Calculations on CF₂ on mono-F-terminated Si(100)-(2×1), both dimer atoms carrying one F each (molecular adsorption, coverage 0.85 nm⁻²) with r²SCAN+rVV10 (remark: at best metastable, as a reacted form is lower in r2SCAN+rVV10) yield an E_def(surface) of 0.02 eV, an E_def(adsorbate) of 0.01 eV, an interaction energy (E_int) of the distorted fragments, adsorbate and surface of -0.41 eV, a nonlocal vdW term of the adsorption energy of -0.13 eV, a ΔZPE of adsorption of 0.04 eV and a highest adsorbate harmonic frequency of 1246 cm-1.
Calculations on SiH₃(NiPr₂) adsorption on fluorinated monoclinic HfO₂(001), bridging F coverage 7.6 nm⁻² (molecular adsorption, coverage 0.95 nm⁻²) with r²SCAN+rVV10 (remark: one of several forms of this termination; the surface is metastable, as it has a lower form) yield an E_def(surface) of 0.09 eV, an E_def(adsorbate) of 0.08 eV, an interaction energy (E_int) of the distorted fragments, adsorbate and surface of -1.13 eV and a nonlocal vdW term of the adsorption energy of -0.47 eV.